Within r2SCAN+rVV10, initially bare Ag(111), after adsorbing 4.6 F per nm² (0.86 nm² cell) (remark: from a provisional projection) is found to have a ⟨ICOHP⟩ of intact Ag–Ag back bonds, before modification, surface Ag sites taking up 1 added F of -0.62 eV and a post-modification mean ICOHP of surviving Ag-Ag back bonds at surface Ag bonded to 1 added F of -0.59 eV.